WC run on Cs₂LiNF₆ [#225], at a pressure of 9 GPa (remark: doubtful) finished: hole mass (harmonic mean over directions) = 1.596 m_e
PBEsol run on BaCaBiBr [#166], -4.5% [11̄00] uniaxial strain (remark: doubtful) finished: electron effective mass = 0.66 m_e
r2SCAN run on WAlO₄ [#65], +1.5% (001) biaxial strain finished: calculated band gap = 0.00 eV
PBEsol run on KBa2BiO5 [Immm], -1% biaxial strain in the (010) plane finished: electron effective mass = 0.72 m_e
PBEsol run on B₆NP₄As [#156] finished: elastic Debye temperature = 789.4 K
HSE06 run on RbTaP2O8 [C2/m], +1.5% uniaxial strain along [001] (remark: doubtful) finished: hole mass (harmonic mean over directions) = 3.599 m_e
OFR2 run on A15 V3Ge [Pm-3n] finished: density of states within about 0.2 eV of the Fermi level = 1.472 states/eV per atom
PET-MAD-S 1.6 (machine-learned potential) run on Zn₈Ge [#139] finished: lowest optical phonon at the zone centre (negative if imaginary) = 66.30 cm⁻¹